Computed values

[r2SCAN meta-GGA] RbSr2PuO5 [Immm, orthorhombic]: energy of formation = -2.88 eV/atom